First-principles data

LAK on r2SCAN geometries run on amorphous InGaZnO4 with a low mass density of 4.75 g cm⁻³, Ga atom (bonded to 4 O at 1.79 to 1.95 Å), melt-quench model no. 4, without defects (remark: such values missed their lab check; a learned potential made the glass) finished: ⁷¹Ga C_Q = -20.6 MHz